DFT results

Within DFT (LDA), rhombohedral LiO2 in R-3m is found to have a net spin moment of 0.00 μB/atom. Within DFT (r2SCAN), rhombohedral Hf2Co3InSn in R3m is found to have a net spin moment of 0.00 μB/atom. monoclinic Mg3TiWN5 in Cm was studied in DFT (r2SCAN), where its net spin moment equals 0.00 μB/atom. Within DFT (r2SCAN), π-ErBO3 (remark: 4f moments left out) is found to have a net spin moment of 0.00 μB/atom. Within r²SCANh, orthorhombic CsLuGeO4 in Pna2_1 is found to have a net spin moment of 0.00 μB/atom. Within r²SCAN+rVV10, rhombohedral Pb4HfSn3O12 in R3 is found to have a net spin moment of 0.00 μB/atom. orthorhombic La3AlTe6 in Cmc2_1 was studied in DFT (r2SCAN), where its net spin moment equals 0.00 μB/atom. Within r²SCANh, tetragonal ZnAlON in I4_1md is found to have a net spin moment of 0.00 μB/atom.